DFT results

1. In4GeS4 [#205], Bi_{S} center: r²SCAN, against HSE06's band edges donor level below the CBM 0.73 eV, energy separation between the deepest defect level and the nearest band edge 0.73 eV
2. Y2Cu2Cd [P4/mbm]: DFT-r2SCAN mean atomic volume 21.0 A^3/atom